Computed values

compound  symmetry  functional  Sc 3d electron count per atom (filled states)  centroid of the occupied Sc 3d PDOS (EF = 0) [eV]  Co 3d electron count per atom (filled states)  centroid of the occupied Co 3d PDOS (EF = 0) [eV]  Ag 4d electron count per atom (filled states)  centroid of the occupied Ag 4d PDOS (EF = 0) [eV]
Ag2CoSc3  Cmmm, No. 65  r2SCAN meta-GGA  1.9  -1.71  7.8  -2.07  9.7  -5.41